First-principles data

formation of WO2(SiCl3)Cl from WO2Cl2 and SiCl2 via gas-phase insertion by ωB97X-D3(BJ) → net atomic charge of W in the product from Hirshfeld population analysis 0.67 e, net atomic charge of Si in the product from Hirshfeld population analysis 0.24 e
gas-phase addition reaction of WOF4 with HI giving W(OH)F4I by ωB97X-D3(BJ) → net atomic charge of W in the product from Hirshfeld population analysis 0.85 e
gas-phase addition reaction of WO2Cl2 with BCl3 giving WO(BCl2O)Cl3 by ωB97X-D3(BJ) → net atomic charge of W in the product from Hirshfeld population analysis 0.73 e, net atomic charge of B in the product from Hirshfeld population analysis 0.21 e
gas-phase oxidative addition WCp2 + NH3 → WH(NH2)Cp2 by ωB97X-D3(BJ) → net atomic charge of W in the product from Hirshfeld population analysis 0.31 e